First-principles data

An O atom (neighbours Ga at 1.88 Å (which has 4 O), Ga at 1.91 Å (4 O), In at 2.19 Å (5 O), In at 2.55 Å (6 O); 2.25 Å from the defect) at an O vacancy (charge +2; the missing O was bonded to 4 In and 1 Ga; nearest metals Ga at 2.2 Å, In at 2.2 Å, In at 2.4 Å, In at 2.5 Å and In at 2.6 Å) in indium gallium oxide (amorphous, 3 In per 1 Ga) was studied in r²SCAN (remark: not checked against measurements; a learned potential made the glass; includes a lasting rearrangement of the glass; without the cell's charged background, about 0.2 eV higher per unit of positive charge; with the core hole its sign may differ), where its initial-state O 1s core-level shift (CLS) from the mean O binding energy in the defect-free film equals 1.08 eV and its initial-state contribution to the O 1s binding energy shift, referenced to the same atom with no defect present equals 0.97 eV.